First-principles data

Calculations on Lu6AuCd [Pm-3] (at 6 GPa) with PBEsol yield a computed Eg of 0.00 eV.

Calculations on B2 TiCo [Pm-3m] with PBE (remark: without LO-TO splitting) yield a highest phonon wavenumber at q = 0 (without LO–TO splitting) of 229 cm-1.